[r²SCAN] Ni-Ag-Al compound Ni4AgAl5 (space group #123), neutral Ni-on-Ag antisite (NiAg), 40-atom cell: density of states within about 0.4 eV of the Fermi level = 0.365 states/eV per atom
[HSE06] BaH2At (space group #8) (remark: doubtful: it relaxed to a cell whose proportions differ from the given one's by over 8%): theoretical widest gap near the Fermi level = 4.008 eV, theoretical gap between filled and empty levels = 4.008 eV
[HSE06] Hf6MnAs2 (hafnium manganese arsenide) (space group #157), neutral vacancy on the Hf sublattice (VHf) (14-fold site), 27-atom cell: density of states within about 0.4 eV of the Fermi level = 0.462 states/eV per atom, spin polarisation near the Fermi level = 3.41 %, net spin moment of the cell = 7.904 μB, largest spin moment on one atom = 3.501 μB
[HSE06] (110)-oriented double perovskite Ba2YOsO6 surface, 8.8 Å film (remark: not the ground state): work function = 3.74 eV
[LDA] Au-Al compound AuAl8 (space group #139), (001) surface, 6.0 Å film (remark: doubtful: it includes the strain energy of another functional's geometry): surface energy = 1.11 J/m2
[HSE06] ordered Sn0.5Ge0.5Se (space group #8): theoretical widest gap near the Fermi level = 0.399 eV, theoretical gap between filled and empty levels = 0.399 eV
[BLYP] NbAlF5 (niobium aluminum fluoride) (space group #12) (remark: doubtful: the average over energy may be far from the value at the Fermi level itself, and can even change the other way): density of states within about 0.4 eV of the Fermi level = 0.817 states/eV per atom
[r²SCAN] Fe-Rh compound Fe7Rh (space group #229), Ru-on-Rh substitution (RuRh), 1 in 4: density of states within about 0.4 eV of the Fermi level = 0.686 states/eV per atom, spin polarisation near the Fermi level = -53.02 %, net spin moment of the cell = 80.23 μB, largest spin moment on one atom = 2.955 μB